{"compound": "calcium subnitride", "space_group": "P-3m1, no. 164", "method": "r²SCAN+rVV10", "principal EFG component V_zz at the Ca site [×10²¹ V/m²]": 0.69, "Ca-site field-gradient asymmetry parameter": 0.00, "magnitude of the Ca quadrupole coupling constant [MHz]": 0.680, "highest NQR transition frequency for Ca [MHz]": 0.146, "principal EFG component V_zz at the N site [×10²¹ V/m²]": 1.31, "N-site field-gradient asymmetry parameter": 0.00}
{"compound": "Y2BiNpO8", "space_group": "Cmmm, no. 65", "method": "r²SCAN", "principal EFG component V_zz at the Y site [×10²¹ V/m²]": -6.05, "Y-site field-gradient asymmetry parameter": 0.73, "principal EFG component V_zz at the Bi site [×10²¹ V/m²]": -38.7, "Bi-site field-gradient asymmetry parameter": 0.22, "magnitude of the Bi quadrupole coupling constant [MHz]": 395, "highest NQR transition frequency for Bi [MHz]": 65.6}
{"compound": "BaZnGaGe2", "space_group": "I-4m2, no. 119", "method": "r²SCAN", "principal EFG component V_zz at the Ge site [×10²¹ V/m²]": -6.36, "Ge-site field-gradient asymmetry parameter": 0.68, "magnitude of the Ge quadrupole coupling constant [MHz]": 30.2, "highest NQR transition frequency for Ge [MHz]": 4.83}
{"compound": "chromium(V) fluoride", "space_group": "C2/c, no. 15", "method": "r²SCAN+U+rVV10", "principal EFG component V_zz at the Cr site [×10²¹ V/m²]": -12.0, "Cr-site field-gradient asymmetry parameter": 0.23, "magnitude of the Cr quadrupole coupling constant [MHz]": 43.5, "highest NQR transition frequency for Cr [MHz]": 21.9}
{"compound": "KBaRhF6", "space_group": "F-43m", "method": "r²SCAN", "principal EFG component V_zz at the K site [×10²¹ V/m²]": 0.00, "principal EFG component V_zz at the Ba site [×10²¹ V/m²]": 0.00, "principal EFG component V_zz at the Rh site [×10²¹ V/m²]": 0.00, "principal EFG component V_zz at the F site [×10²¹ V/m²]": 12.7, "F-site field-gradient asymmetry parameter": 0.18}
{"compound": "La3Pt8Sn", "space_group": "R3m, no. 160", "method": "r²SCAN", "principal EFG component V_zz at the Sn site [×10²¹ V/m²]": -2.28, "Sn-site field-gradient asymmetry parameter": 0.00}
{"compound": "SnNbS2", "space_group": "P-6m2", "method": "r²SCAN", "principal EFG component V_zz at the S site [×10²¹ V/m²]": -0.32, "S-site field-gradient asymmetry parameter": 0.00, "magnitude of the S quadrupole coupling constant [MHz]": 0.532, "highest NQR transition frequency for S [MHz]": 0.266}
{"compound": "LiMgInO3", "space_group": "Imm2, no. 44", "method": "r²SCAN", "principal EFG component V_zz at the Li site [×10²¹ V/m²]": -0.079, "Li-site field-gradient asymmetry parameter": 0.32, "magnitude of the Li quadrupole coupling constant [MHz]": 0.076, "highest NQR transition frequency for Li [MHz]": 0.039, "principal EFG component V_zz at the Mg site [×10²¹ V/m²]": 0.32, "Mg-site field-gradient asymmetry parameter": 0.95}
{"compound": "SrCo2Sb2", "space_group": "I4/mmm", "method": "r²SCAN", "principal EFG component V_zz at the Sr site [×10²¹ V/m²]": -2.27, "Sr-site field-gradient asymmetry parameter": 0.00, "magnitude of the Sr quadrupole coupling constant [MHz]": 16.7, "highest NQR transition frequency for Sr [MHz]": 2.79, "principal EFG component V_zz at the Co site [×10²¹ V/m²]": -3.97, "Co-site field-gradient asymmetry parameter": 0.00}
{"compound": "Rb2Ti(IO3)6", "space_group": "R-3, no. 148", "method": "r²SCAN", "principal EFG component V_zz at the Rb site [×10²¹ V/m²]": 3.12, "Rb-site field-gradient asymmetry parameter": 0.00, "magnitude of the Rb quadrupole coupling constant [MHz]": 10.1, "highest NQR transition frequency for Rb [MHz]": 5.04, "principal EFG component V_zz at the Ti site [×10²¹ V/m²]": -0.185, "Ti-site field-gradient asymmetry parameter": 0.00}
{"compound": "C5H5BO4", "space_group": "P21/c", "method": "r²SCAN+rVV10", "principal EFG component V_zz at the B site [×10²¹ V/m²]": 2.82, "B-site field-gradient asymmetry parameter": 0.21, "magnitude of the B quadrupole coupling constant [MHz]": 2.77, "highest NQR transition frequency for B [MHz]": 1.40}
{"compound": "SrAgZn2F8", "space_group": "I-4, no. 82", "method": "r²SCAN", "principal EFG component V_zz at the Ag site [×10²¹ V/m²]": -30.4, "Ag-site field-gradient asymmetry parameter": 0.00, "principal EFG component V_zz at the Sr site [×10²¹ V/m²]": -0.44, "Sr-site field-gradient asymmetry parameter": 0.00, "magnitude of the Sr quadrupole coupling constant [MHz]": 3.24, "highest NQR transition frequency for Sr [MHz]": 0.539}
{"compound": "C18H18ClFeN", "space_group": "P-1, no. 2", "method": "r²SCAN+rVV10", "principal EFG component V_zz at the Cl site [×10²¹ V/m²]": 34.1, "Cl-site field-gradient asymmetry parameter": 0.11, "magnitude of the Cl quadrupole coupling constant [MHz]": 67.4, "highest NQR transition frequency for Cl [MHz]": 33.8}
{"compound": "BaSrAl2", "space_group": "Amm2, no. 38", "method": "r²SCAN", "principal EFG component V_zz at the Ba site [×10²¹ V/m²]": -2.92, "Ba-site field-gradient asymmetry parameter": 0.75, "magnitude of the Ba quadrupole coupling constant [MHz]": 16.6, "highest NQR transition frequency for Ba [MHz]": 9.07, "principal EFG component V_zz at the Sr site [×10²¹ V/m²]": 1.62, "Sr-site field-gradient asymmetry parameter": 0.03}
{"compound": "Sr3Ga3Ge2TaO14", "space_group": "P321, no. 150", "method": "r²SCAN", "principal EFG component V_zz at the Sr site [×10²¹ V/m²]": 3.92, "Sr-site field-gradient asymmetry parameter": 0.59, "magnitude of the Sr quadrupole coupling constant [MHz]": 28.9, "highest NQR transition frequency for Sr [MHz]": 4.68, "principal EFG component V_zz at the Ga site [×10²¹ V/m²]": -5.88, "Ga-site field-gradient asymmetry parameter": 0.02}
{"compound": "La3Ni2Ir7", "space_group": "R-3m", "method": "r²SCAN", "principal EFG component V_zz at the Ni site [×10²¹ V/m²]": -0.45, "Ni-site field-gradient asymmetry parameter": 0.00, "magnitude of the Ni quadrupole coupling constant [MHz]": 1.76, "highest NQR transition frequency for Ni [MHz]": 0.878}